Computed values

Crystal	Symmetry	Theory	Density of states within about 0.4 eV of the Fermi level [states/eV per atom]
Au₃Cu	#59	PBEsol+D3	0.258